First-principles data

compound, symmetry, system, functional, electron band mass [m_0]
Al2AsPS4Se4, P2, 1 + 1 superlattice, DFT-LDA, 0.67